DFT-r2SCAN run on TaNbInC [P-3m1] finished: ħω_p = 4.30 eV, root mean square (RMS) electron velocity on the Fermi surface = 5.17 ×10⁵ m/s, resistivity–mean free path product (ρλ) = 15.1 ×10⁻¹⁶ Ω m², plasma frequency along the direction where it is lowest = 3.01 eV, maximum Drude plasma frequency = 4.82 eV, ρλ along the most favorable axis = 12.5 ×10⁻¹⁶ Ω m²